## reaction Mo((CH3)3CN)(N(CH3)2)2* → Mo((CH3)3CN)(N(CH3)2)* + N(CH3)2* on Mo(111)
harmonic transition-state theory on rev-vdW-DF2 results
remark: this method missed its lab check on barriers
log10 of the forward rate constant in s⁻¹ (200 °C): 11.0
log10 of the forward rate constant in s⁻¹ (300 °C): 11.3
log10 of the forward rate constant in s⁻¹ (400 °C): 11.5
log10 of the backward rate constant in s⁻¹ (300 °C, per site at unit coverages): 4.6

## CCHCHCHC(ads) → CHCHCHC(ads) + C(ads) on Ru(10$\bar{1}$1)
harmonic transition-state theory on rev-vdW-DF2 results
remark: this method missed its lab check on barriers
log10 of the forward rate constant in s⁻¹ (200 °C): -0.8
log10 of the forward rate constant in s⁻¹ (300 °C): 1.7
log10 of the forward rate constant in s⁻¹ (400 °C): 3.4
log10 of the backward rate constant in s⁻¹ (300 °C, per site at unit coverages): -3.5